Simulation summary

180° DW on (11-20) in wurtzite-type Al0.583Ga0.417N, armchair inversion domain wall, one random 240-site supercell / PBEsol on r2SCAN+rVV10 geometries (remark: not checked against measurements) / DW energy: 328 mJ/m² / mean barrier for uniform one-step translation of the domain wall without kinks or nuclei: 300 mJ/m²
180° DW on (31-40) in wurtzite-type AlP, IDB*, kink density 1 per 3.5 cells, wall displacement via kink migration, εxx = εyy = +3% with z along the polar axis / DFT-PBEsol (remark: not checked against measurements) / DW energy: 174.4 mJ/m² / Peierls barrier of the domain wall per unit area: 93.9 mJ/m² / difference in polarization between the domains on either side of the wall: 172.6 μC/cm2
180° DW on (21-30) in wurtzite-type Al0.333Ga0.667N, IDB* with kinks 2.5 u.c. apart, migration step = shift of the existing kinks, one random sample, N = 216 sites / PBEsol on r2SCAN+rVV10 geometries (remark: not checked against measurements) / DW energy: 347 mJ/m²
180° DW on (10-10) in wurtzite-type GaP, zigzag inversion domain boundary of IDB* type, (0001) biaxial strain of -3% / r2SCAN+rVV10 (remark: not checked against measurements) / DW energy: 317.8 mJ/m² / Peierls barrier of the domain wall per unit area: 616.5 mJ/m² / electric field that suppresses the barrier to collective motion of the entire domain wall at 0 K: 41 MV/cm / difference in polarization between the domains on either side of the wall: 201.4 μC/cm2
180° domain wall on the (010) plane of Pca2_1 ZrO2, same tetragonal pattern in both domains, half-unit-cell polar-layer offset, 0% strain along a and -3% along b, both perpendicular to the polarization / HSE06 on r2SCAN+rVV10 geometries (remark: not checked against measurements) / DW energy: 310.6 mJ/m² / energy barrier for collective wall migration by one step (O remains in its cation tetrahedron): 67.4 mJ/m²
the 180° domain wall on (11-20) in wurtzite CdSe, the armchair inversion boundary, at -3% biaxial strain across the polar axis / DFT-PBEsol (remark: not checked against measurements) / DW energy: 135.5 mJ/m² / Peierls barrier of the domain wall per unit area: 127.5 mJ/m² / difference in polarization between the domains on either side of the wall: 108.5 μC/cm2
180° DW on (21-30) in wurtzite-type MgTe, an IDB* broken by a kink at every 2.5 cells, which steps forward by shifting these kinks along / r2SCAN+rVV10 (remark: not checked against measurements) / DW energy: 83.9 mJ/m² / Peierls barrier of the domain wall per unit area: 56.0 mJ/m² / electric field that suppresses the barrier to collective motion of the entire domain wall at 0 K: 16 MV/cm / difference in polarization between the domains on either side of the wall: 87.7 μC/cm2
180° DW on (10-10) in wurtzite-type CuI, zigzag inversion domain boundary of IDB* type, (0001) biaxial strain of +3% / HSE06 on r2SCAN+rVV10 geometries (remark: not checked against measurements) / DW energy: 91.4 mJ/m² / Peierls barrier of the domain wall per unit area: 23.9 mJ/m²
180° DW on (31-40) in wurtzite-type InN, IDB*, kink density 1 per 3.5 cells, wall displacement via kink migration, εxx = εyy = -2% with z along the polar axis / HSE06 on r2SCAN+rVV10 geometries (remark: not checked against measurements) / DW energy: 249.9 mJ/m² / Peierls barrier of the domain wall per unit area: 126.4 mJ/m²
the 180° domain wall on (31-40) in wurtzite GaN, an IDB* with a kink every 3½ cells, whose step moves those kinks, at +5% biaxial strain across the polar axis / HSE06 on r2SCAN+rVV10 geometries (remark: not checked against measurements) / DW energy: 255.1 mJ/m² / Peierls barrier of the domain wall per unit area: 110.1 mJ/m²
180° DW on (11-20) in wurtzite-type Zn0.833Mg0.167O, armchair inversion domain wall, one random 240-site supercell / HSE06 on r2SCAN+rVV10 geometries (remark: not checked against measurements) / DW energy: 160 mJ/m² / mean barrier for uniform one-step translation of the domain wall without kinks or nuclei: 125 mJ/m²
180° domain wall on the (100) plane of Pca2_1 HfO2, half-unit-cell shift of the polar layers, tetragonal pattern preserved, -1% biaxial strain transverse to the polar axis / r2SCAN+rVV10 (remark: not checked against measurements) / DW energy: 543.8 mJ/m² / energy barrier for collective wall migration by one step (O remains in its cation tetrahedron): 13.5 mJ/m² / change in polarization across the wall, with oxygen staying in its cation tetrahedron: 114.3 μC/cm2 / lattice expansion perpendicular to the wall plane: 10 pm